{"compound": "amorphous ZrSiO4", "system": "reaction Zr-O + NH3 → Zr-NH2 + H-O of one molecule with one Zr-O bond, at one 1.98 Å bond picked for a low transition state, with the attacked Zr bonded to 6 O, and the leaving O to 2 Zr at an angle of 103° to the bond", "method": "r2SCAN+rVV10", "remark": "a learned potential made the glass; other bonds change too", "zero-point energy correction to the pre-reaction complex energy (relative to the free gas and the empty glass) [eV]": 0.12}